Within HSE, neutral V_{O} (site 2 of 5) in Sn3GeO5 (P2_1) (supercell size: 36 atoms) is found to have a calculated widest gap near the Fermi level of 2.116 eV and a calculated gap between filled and empty levels of 2.116 eV.

A (001)-oriented surface of SiSn (P4_322) (7.4 Å film with H-terminated surfaces) was studied in vdW-DF-cx, where its ionization potential equals 5.28 eV.

Within vdW-DF2, neutral V_{Au} in gold copper silicide (AuCuSi) (F-43m) (supercell size: 24 atoms) (remark: doubtful: the cell's symmetry or starting geometry may have kept it from a lower structure) is found to have a density of states within about 0.4 eV of the Fermi level of 0.382 states/eV per atom.

Al_{Ta} in Ta-Pd compound TaPd (P4/nmm) (on 1 of 16 sublattice sites) was studied in GGA-PBEsol, where its substitution energy equals -0.74 eV.

Within GGA-PBEsol, a (100)-oriented surface of SrAgTeF (P4/nmm) (4.3-Å-thick slab) is found to have a surface energy of 0.48 J/m².

RhNi2Zn3 (P4/mmm) was studied in r²SCAN, where its lattice constant a equals 2.923 Å, its lattice constant c equals 8.534 Å, its density equals 9.483 g/cm³, its mean distance to the nearest neighbour equals 2.495 Å and its shortest distance between two atoms equals 2.473 Å.

Within r²SCAN, neutral V_{Hf} in Hf-Zr-Fe compound HfZrFe4 (F-43m) (supercell size: 24 atoms, reference: pure elements) is found to have a formation energy of 3.50 eV.

Within GGA-PBEsol, hafnium niobium carbide (HfNbC) (Cm) is found to have a mean distance from Nb to its 3 nearest neighbours of 2.187 Å and a mean distance from Hf to its 3 nearest neighbours of 2.254 Å.